Calculated properties

Compound  Case  Functional  Remark  ω_max of H (harmonic) [cm^-1]  q_Bader(H) [e]
H-occupied O vacancy in amorphous In-Ga oxide with In:Ga = 1:5  +1 charge state, H–Ga bond lengths 1.64 Å and 1.79 Å, shortest H···O distance 2.49 Å  r2SCAN meta-GGA  a learned potential made the glass; this method's wavenumbers just missed their lab check  1738  -0.44
single hydrogen atom at an oxygen vacancy site in amorphous In-Ga-Zn oxide, cation ratio In:Ga:Zn = 2:1:1  charge state -1, H–Zn bonds 1.66 and 1.77 Å, H–In bond 2.31 Å, shortest H–O distance 2.69 Å  r2SCAN meta-GGA  a learned potential made the glass; this method's wavenumbers just missed their lab check  1433  -0.46
V_O–H complex with a single H in low-density a-InGaZnO4 (density 4.75 g/cm³)  q = -1, H–Ga = 1.59 Å, nearest O at 2.63 Å from H  r2SCAN meta-GGA  a learned potential made the glass; this method's wavenumbers just missed their lab check  1796  -0.47
H-occupied O vacancy in amorphous Ga-Zn oxide with Ga:Zn = 1:5  q = +1, H–Ga = 1.65 Å, H–Zn = 1.79 Å, nearest O at 2.83 Å from H  r2SCAN meta-GGA  a learned potential made the glass; this method's wavenumbers just missed their lab check  1655  -0.45